Computed values

[GFN1-xTB (tight binding)] Ti5C2N3 (R-3m): lowest optical phonon at the zone centre (negative if imaginary) = 97.22 cm⁻¹
[GGA-PBEsol] Ga2Al2PAs3 (P-4m2), +0.5% biaxial strain in the (001) plane: lowest optical phonon at the zone centre (negative if imaginary) = 69.94 cm⁻¹